Computed values

At the r2SCAN meta-GGA level, a (031)-oriented MgCuZn surface (Imma) shows a surface energy σ of 1.45 J/m^2.